## Mg4Ag3 (R-3), neutral Ag vacancy, 28-atom cell, Ag-rich
r2SCAN results
E<sub>f</sub>: 0.81 eV